* Sc-Zn-Al compound Sc6ZnAl5 (Cmmm), (010) facet, 14.2 Å film: DFT (PBEsol) average DOS within approximately ±0.2 eV of the Fermi level 0.558 states/eV per atom
* Ca-Sc-Ti-Pt compound CaScTiPt2 (I-4m2), (100) facet, 13.1 Å film: HSE06 hybrid DFT average DOS within approximately ±0.2 eV of the Fermi level 0.626 states/eV per atom
* Zr-Co-Ga compound Zr2CoGa (P21/m), (010) facet, 3.7 Å film: vdW-DF3-opt2 average DOS within approximately ±0.2 eV of the Fermi level 1.008 states/eV per atom
* magnesium silver fluoride (MgAgF4) (P21/c), (001) facet, 13.5 Å film: r2SCAN+SOC average DOS within approximately ±0.2 eV of the Fermi level 0.573 states/eV per atom
* B2 ScZn (Pm-3m), (110) surface, 11.7 Å film: HSE06 hybrid DFT average DOS within approximately ±0.2 eV of the Fermi level 0.630 states/eV per atom
* Pd-Au-Cu compound Pd2AuCu3 (P4/mmm), (110) facet, 8.6 Å film: HSE06 hybrid DFT average DOS within approximately ±0.2 eV of the Fermi level 0.164 states/eV per atom
* Y-Ag-Al compound YAg2Al2 (P4/nmm), (110) facet, 8.5 Å film: r2SCAN meta-GGA average DOS within approximately ±0.2 eV of the Fermi level 0.552 states/eV per atom
* Rh-Pt compound Rh3Pt7, (100) slab, about 14 Å thick ({110} on the underlying cubic axes), with Ru for the outermost Pt: r2SCAN meta-GGA average DOS within approximately ±0.2 eV of the Fermi level 1.366 states/eV per atom, near-E_F spin polarization 13.49 %, max. atomic spin moment m_s 2.018 μB
* lanthanum chromium phosphide (LaCr2P2) (I4/mmm): rev-vdW-DF2 average DOS within approximately ±0.2 eV of the Fermi level 0.870 states/eV per atom, near-E_F spin polarization 31.25 %, max. atomic spin moment m_s 0.761 μB
* niobium titanium carbide (Nb2Ti3C5) (C2/m), (100) facet, 8.9 Å film: HSE06 hybrid DFT average DOS within approximately ±0.2 eV of the Fermi level 0.233 states/eV per atom
* La-Fe-Ag compound La5FeAg2 (Pbam), (010) facet, 18.3 Å film: r2SCAN meta-GGA average DOS within approximately ±0.2 eV of the Fermi level 1.012 states/eV per atom
* Fe3Ga2 (R-3m), (10-11) surface, 8.3 Å film: r2SCAN meta-GGA average DOS within approximately ±0.2 eV of the Fermi level 0.577 states/eV per atom, near-E_F spin polarization -25.90 %, max. atomic spin moment m_s 2.902 μB
* Ti-Ru-Al compound Ti4Ru5Al (P4/mmm), (101) facet, 8.9 Å film: vdW-DF3-opt1 average DOS within approximately ±0.2 eV of the Fermi level 0.467 states/eV per atom
* Y2Nb2C3 (C2/m), (001) surface, 10.9 Å film: WC average DOS within approximately ±0.2 eV of the Fermi level 0.497 states/eV per atom
* lanthanum rhodium platinum phosphide (La2RhPtP2) (P-6m2): r2SCAN meta-GGA average DOS within approximately ±0.2 eV of the Fermi level 0.298 states/eV per atom
* Fe-Pd-Ni compound FePdNi4 (C2/m), (110) facet, 9.6 Å film: DFT-LDA average DOS within approximately ±0.2 eV of the Fermi level 1.212 states/eV per atom, near-E_F spin polarization -70.75 %, max. atomic spin moment m_s 2.939 μB